Calculations on a free-standing (011) slab of polar orthorhombic (Pca21) HfO2 with 8 cation layers (1×2 slab, polar c axis, OH⁻ and H⁺ adsorbed on the positive and negative faces respectively, 3 of each per 74 Å² cell) with r2SCAN on r2SCAN+rVV10 geometries (remark: not checked against measurements; it may have no barrier to the lower form; sensitive to the arrangement of H; only metastable) yield a vacuum level of the positively polarized surface relative to the negatively polarized surface of 2.23 eV.

Calculations on an isolated system of one neutral fluorine atom and one neutral tantalum atom (for the lowest-energy unrestricted determinant found) with scalar-relativistic r2SCAN yield a N_α − N_β at R = 0.5 Å of 0.00, a N_α − N_β at R = 0.6 Å of 0.00, a N_α − N_β at R = 0.7 Å of 0.00 and a N_α − N_β at R = 0.8 Å of 2.

Calculations on the reaction SiH2I2* → SiHI2* + H* on Ni/Si-terminated NiSi(111) precovered with 2.6 Si per nm² (1.16 nm² cell) with r2SCAN+rVV10//rev-vdW-DF2 (remark: not checked against measurements) yield a reaction energy for separately adsorbed reactants and products of -0.88 eV.

Calculations on Sn on In's site in bixbyite In2O3 (space group Ia-3) (on the 8a site with 6 O neighbours at a mean 2.18 Å, with the pure elements as reservoirs) with HSE (remark: not checked against measurements) yield a formation energy for E_F in the middle of the band gap of -1.42 eV, an equilibrium charge state for a mid-gap Fermi level of 1 e and a formation energy at the VBM for charge state +1 of -2.72 eV.

Calculations on H2 adsorbed on β-Si3N4(0001) with 6.0 OH and 6.0 NH per nm², carrying the product of Ru(dmbd)(CO)3 → Ru(dmbd)(CO)2* + CO (1.50 nm² periodic slab model) with transition-state theory on ωB97M-V//r2SCAN+rVV10 (remark: not checked against measurements; the slab has a lower form) yield a base-10 logarithm of the rate constant for desorption of the intact molecule in s⁻¹ at 150 °C of 12.7, a base-10 logarithm of the rate constant for desorption of the intact molecule in s⁻¹ at 250 °C of 12.8, a base-10 logarithm of the rate constant for desorption of the intact molecule in s⁻¹ at 350 °C of 12.7 and a base-10 logarithm of the rate constant for desorption of the intact molecule in s⁻¹ at 450 °C of 12.7.

Calculations on bis(tert-butylimido)bis(dimethylamido)molybdenum adsorbed on AlN(0001), with NH2 on three in four of the top Al atoms and NH3 on the rest (1.00 nm² cell, gas at 10 Pa) with transition-state theory on rev-vdW-DF2//r2SCAN+rVV10 (remark: not checked against measurements; crowded by its periodic images; the polar slab has an unscreened field) yield a log10 θ_mol,eq (fractional, non-reactive) at 250 °C of -7.4.

With PBE0-D3(BJ)//ωB97X-D3(BJ), we obtain for the formation of the AlH2(AsH3)⁺/H⁻ ion pair in electron collisions with free AlH3(AsH3) molecules (remark: not checked against measurements) a thermochemical onset at 0 K of 8.84 eV.

Calculations on the gas-phase reaction ZrCp2(NEtMe)2 → ZrCp2(NEtMe) + NEtMe with a collision-limit estimate on PBE0-D3(BJ) (remark: not checked against measurements) yield an upper-bound log10 k(p→∞) at 200 °C, with k in s⁻¹ of -8.7, an upper-bound log10 k(p→∞) at 300 °C, with k in s⁻¹ of -3.5 and an upper-bound log10 k(p→∞) at 400 °C, with k in s⁻¹ of 0.1.